Simulation summary

## rhombohedral Ba3Sc4O9 (No. 166)
r2SCAN+rVV10 results
shear elastic modulus: 70 GPa
E-modulus: 179 GPa

## orthorhombic Mg2TaN3 (No. 36)
DFT (r2SCAN) results
shear elastic modulus: 57 GPa
E-modulus: 150 GPa

## tetragonal Li8Sb2Te (No. 139)
DFT (r2SCAN) results
shear elastic modulus: 25 GPa
E-modulus: 59 GPa

## tetragonal Nb4FeP (No. 125)
DFT (r2SCAN) results
shear elastic modulus: 118 GPa
E-modulus: 295 GPa

## tetragonal Sr2H2ICl (No. 99)
DFT (r2SCAN) results
shear elastic modulus: 19 GPa
E-modulus: 46 GPa

## monoclinic NiVO4 (No. 12)
r2SCAN+U results
shear elastic modulus: 59 GPa
E-modulus: 148 GPa

## tetragonal SrPb2SnTe4 (No. 123)
DFT (r2SCAN) results
shear elastic modulus: 24 GPa
E-modulus: 60 GPa

## tetragonal WSi (No. 129)
DFT (r2SCAN) results
shear elastic modulus: 181 GPa
E-modulus: 440 GPa

## tetragonal NbNi4As2 (No. 136)
DFT (r2SCAN) results
shear elastic modulus: 68 GPa
E-modulus: 184 GPa

## orthorhombic MnPd3Cu4 (No. 71)
DFT (r2SCAN) results
shear elastic modulus: 58 GPa
E-modulus: 154 GPa

## zircon-type CaCrO4
DFT (r2SCAN) results
shear elastic modulus: 31 GPa
E-modulus: 82 GPa

## tetragonal CdAl4P4Se (No. 82)
DFT (r2SCAN) results
shear elastic modulus: 40 GPa
E-modulus: 103 GPa

## VFeCo4Ga2 (R-3m)
DFT (r2SCAN) results
shear elastic modulus: 102 GPa
E-modulus: 261 GPa

## La3MnFeS7 (P63)
DFT (r2SCAN) results
shear elastic modulus: 29 GPa
E-modulus: 75 GPa

## triclinic HgTeO3 (No. 2)
DFT (r2SCAN) results
shear elastic modulus: 17 GPa
E-modulus: 42 GPa

## rhombohedral MgMnF6 (No. 148)
r2SCAN+U results
shear elastic modulus: 38 GPa
E-modulus: 82 GPa

## Mn4Fe2Ga3 (I4/mmm)
DFT (r2SCAN) results
shear elastic modulus: 39 GPa
E-modulus: 103 GPa

## tetragonal Sc4GeSe3 (No. 139)
r2SCAN+rVV10 results
shear elastic modulus: 57 GPa
E-modulus: 141 GPa

## hexagonal Zr5ZnPb3 (No. 193)
DFT (r2SCAN) results
shear elastic modulus: 68 GPa
E-modulus: 170 GPa

## tetragonal HgMoO4 (No. 88)
DFT (r2SCAN) results
shear elastic modulus: 13 GPa
E-modulus: 37 GPa

## Zr3V4Fe2 (P-1)
DFT (r2SCAN) results
shear elastic modulus: 47 GPa
E-modulus: 124 GPa

## double perovskite Sr2CuTeO6
r2SCAN+U results
shear elastic modulus: 55 GPa
E-modulus: 146 GPa

## rhombohedral BaPtF6 (No. 148)
DFT (r2SCAN) results
shear elastic modulus: 27 GPa
E-modulus: 66 GPa

## monoclinic LiMn10O20 (No. 15)
r2SCAN+U results
shear elastic modulus: 72 GPa
E-modulus: 180 GPa

## Mg2HgTe3 (Cc)
r2SCAN+rVV10 results
shear elastic modulus: 13 GPa
E-modulus: 35 GPa

## tetragonal Ti3MoRh (No. 107)
DFT (r2SCAN) results
shear elastic modulus: 37 GPa
E-modulus: 103 GPa

## orthorhombic MnFeGa2 (No. 47)
DFT (r2SCAN) results
shear elastic modulus: 69 GPa
E-modulus: 173 GPa

## As2S5 (Fdd2)
r2SCAN+rVV10 results
shear elastic modulus: 9 GPa
E-modulus: 21 GPa

## orthorhombic Cu2NiO3 (No. 59)
DFT (r2SCAN) results
shear elastic modulus: 60 GPa
E-modulus: 155 GPa

## orthorhombic Rb2P2S6 (No. 71)
DFT (r2SCAN) results
shear elastic modulus: 6 GPa
E-modulus: 15 GPa

## tetragonal Hf3Pt4Sb4 (No. 121)
DFT (r2SCAN) results
shear elastic modulus: 54 GPa
E-modulus: 141 GPa

## tetragonal Ba2CeTa2N6 (No. 139)
DFT (r2SCAN) results
shear elastic modulus: 67 GPa
E-modulus: 173 GPa